Crystal	Symmetry	Theory	Remark	Si$_2$SSe$_3$–Si$_2$OSe$_3$ mixing energy (C2/m endmembers as reference) [meV atom⁻¹]
Si4SOSe6	No. 8	optB88-vdW	doubtful: it includes the strain energy of another functional's geometry	-1.703